compound, case, functional, remark, result
surface reaction NH3(ads) + O(ads) → NH2(ads) + OH(ads) on N-terminated ε-TaN(10-11), -, r2SCAN+rVV10//rev-vdW-DF2, the same calculation in rev-vdW-DF2 missed its lab check, activation barrier from the separately adsorbed reactants 0.92 eV
HBr adsorbed on bare GaN(10-10), "coverage 1.01 per nm², intact", r2SCAN+rVV10, "not checked against measurements; at best metastable, as a reacted form is lower in r2SCAN+rVV10", adsorption energy (negative if bound) -0.64 eV
W adatom on suspended single-layer 1H-MoS2 with a single Nb_Mo substitution, at the transition state for crossing the sheet, r2SCAN+rVV10, the path crosses beside the opening, shortest W-Nb distance 3.13 Å; deformation energy of the sheet 8.46 eV
gas-phase reaction Zn(SH)2 → Zn(SH) + SH, -, a collision-limit estimate on ωB97M-V//PBE0-D3(BJ), not checked against measurements, log10 of an upper bound on the high-pressure rate constant in s⁻¹ (200 °C) -21.2; log10 of an upper bound on the high-pressure rate constant in s⁻¹ (300 °C) -14.5; log10 of an upper bound on the high-pressure rate constant in s⁻¹ (400 °C) -9.7
a-WO3 with 4.1 OH/nm² (W native oxide model), "reaction O-H* + Mo(NtBu)2(NMe2)2 → O-Mo(NtBu)(NHtBu)(NMe2)2* (Mo(NtBu)2(NMe2)2 = bis(tert-butylimido)bis(dimethylamido)molybdenum), lateral cell area 1.46 nm², under 10 Pa of gas", transition-state theory on HSE06-D3(BJ)//r2SCAN+rVV10, "r2SCAN+rVV10 missed its lab check on sticking probabilities; no saddle was found; one patch of a glass that a learned potential made; the product can fall back, so it assumes a further step that takes 1 s; with estimated vibrations", "log10 of the net rate per site in s⁻¹, ignoring competing reactions (150 °C) 4.1; log10 of the net rate per site in s⁻¹, ignoring competing reactions (250 °C) 0.5; log10 of the net rate per site in s⁻¹, ignoring competing reactions (350 °C) -2.4; log10 of the net rate per site in s⁻¹, ignoring competing reactions (450 °C) -4.5"
Sn3 cluster adsorbed on clean AlN(10-10), minimum-energy surface-parallel geometry, r2SCAN+rVV10, -, shortest Sn-Sn distance within the cluster 2.92 Å; shortest distance to a surface N atom 2.25 Å; net Bader charge on the cluster 0.08 e; net Hirshfeld spin moment on the cluster 0.0 μB; adhesion energy against the free cluster frozen in this shape (positive if bound) 5.44 eV
bilayer-stepped 4H-SiC(0001):H surface, "reaction H* + H* → H2(g) (recombinative desorption) at an atom of a step's edge and the lower terrace's nearest (C-H and Si-H), cell cross-section 2.62 nm² parallel to the surface", r2SCAN+rVV10, -, H-H distance at the transition state (a bond that the reaction forms) 0.77 Å; C-H distance at the transition state (a bond that the reaction breaks) 2.28 Å; Si-H distance at the transition state (a bond that the reaction breaks) 2.50 Å; lower bound on the transition state's imaginary frequency 450 cm-1
Al(CH3)3Br(ads) → Al(CH3)3(ads) + Br(ads) on Al-terminated Al3Ta(110), -, rev-vdW-DF2, this method puts whole depositions too far uphill, reaction energy (each species adsorbed separately) -0.45 eV